First-principles data

Crystal & Case & Method & Remark & Segregation energy from the film's middle (negative if favorable) [eV per Ge] \\
\hline
free-standing (001) slab of polar orthorhombic (Pca21) ZrO$_{2}$ with 6 cation layers & 1×2 slab, polar direction c, coverage of 2 OH⁻ (positive face) and 2 H⁺ (negative face) per 53 Å² cell, 1 substitutional Ge per cell on the Zr sublattice in the positive face's first cation plane & PBEsol on r2SCAN+rVV10 geometries & the same calculation in r2SCAN+rVV10 missed its lab check & -1.048 \\